Simulation summary

| crystal | space group | functional | theoretical band gap [eV] | measured |
|---|---|---|---|---|
| Ti7WCu8P12 | Pm, monoclinic | r2SCAN meta-GGA | 0.0 | - |
| LaAlGe3O9 | R-3 | r2SCAN meta-GGA | 2.8 | - |
| Sr2CaZnGaAsO4 | P21/m | r2SCAN meta-GGA | 0.5 | - |
| Cu2Se | P-1 | HSE06 hybrid DFT | 0.7 | Cu2Se (phase not stated): band gap 1.4 eV |